Simulation summary

SevenNet-l3i5 (machine-learned potential) predicts that Co3Ni (Pmmn) has a min. optical phonon freq. at Γ (imag. as negative) of 92.51 1/cm.
PBEsol gives In2SnI4 (C2/m) a min. optical phonon freq. at Γ (imag. as negative) of 30.02 1/cm.
MACE-MPA-0 (machine-learned potential) gives Sc3PtAu2 (P4/mmm) a min. optical phonon freq. at Γ (imag. as negative) of 49.75 1/cm.
PET-MAD-S 1.6 (machine-learned potential) gives Ta4Si3P (R-3m) a min. optical phonon freq. at Γ (imag. as negative) of 60.99 1/cm.
MACE-MPA-0 (machine-learned potential) predicts that TiRhCoCu (F-43m) has a min. optical phonon freq. at Γ (imag. as negative) of 181.4 1/cm.
PBEsol predicts that Rh3Ni3Ru2Al8 (P4/mmm) has a min. optical phonon freq. at Γ (imag. as negative) of 103.7 1/cm.
MACE-MPA-0 (machine-learned potential) predicts that Mg2CdZn4O7 (R3m) has a min. optical phonon freq. at Γ (imag. as negative) of 38.12 1/cm.
PET-OMat-S (machine-learned potential) predicts that Co2Cu4Al (R3m) has a min. optical phonon freq. at Γ (imag. as negative) of 53.54 1/cm.
rVV10 predicts that C5H8F4N2O (C2/c) (at 0.5 GPa) has a min. optical phonon freq. at Γ (imag. as negative) of 46.39 1/cm.
PET-OMat-S (machine-learned potential) predicts that Co2Al2Cu3 (I4mm) has a min. optical phonon freq. at Γ (imag. as negative) of 123.2 1/cm.
r2SCAN+D3(BJ) gives CuN2 (R-3m) a min. optical phonon freq. at Γ (imag. as negative) of 341.9 1/cm.
SevenNet-0 (machine-learned potential) gives CaYSeS (R3m) a min. optical phonon freq. at Γ (imag. as negative) of 124.6 1/cm.
MACE-MPA-0 (machine-learned potential) predicts that TiFe4Ir (F-43m) has a min. optical phonon freq. at Γ (imag. as negative) of 91.86 1/cm.
MACE-MPA-0 (machine-learned potential) gives Ta5Os (P4/mmm) a min. optical phonon freq. at Γ (imag. as negative) of 72.82 1/cm.
PET-OMAD-S+D3(BJ) (machine-learned potential) gives Ga2Al4As3Sb3 (P3m1) a min. optical phonon freq. at Γ (imag. as negative) of 32.65 1/cm.
PBEsol gives Ba2RuHgO6 (Fm-3m) a min. optical phonon freq. at Γ (imag. as negative) of -135.3 1/cm.
PBEsol predicts that CrFe2Ni9 (P4/mmm) has a min. optical phonon freq. at Γ (imag. as negative) of 120.5 1/cm.
PBEsol predicts that Ta4CoFe3 (P4/mmm) has a min. optical phonon freq. at Γ (imag. as negative) of 99.24 1/cm.
PBEsol gives Be2Ge2P3Bi (C2) a min. optical phonon freq. at Γ (imag. as negative) of 86.36 1/cm.
r2SCAN+D3(BJ) predicts that C10H20MgO12 (P-1) has a min. optical phonon freq. at Γ (imag. as negative) of 55.64 1/cm.
MACE-MPA-0+D3(BJ) (machine-learned potential) gives HfTiNi2Si2 (R3m) a min. optical phonon freq. at Γ (imag. as negative) of 122.6 1/cm.
PET-OMat-S (machine-learned potential) gives MoCu8 (I4/mmm) a min. optical phonon freq. at Γ (imag. as negative) of -65.56 1/cm.
PBEsol gives Ti3GaN (Cmcm) a min. optical phonon freq. at Γ (imag. as negative) of 139.6 1/cm.
vdW-DF2 gives CdCoO2 (P4/mmm) a min. optical phonon freq. at Γ (imag. as negative) of -152.8 1/cm.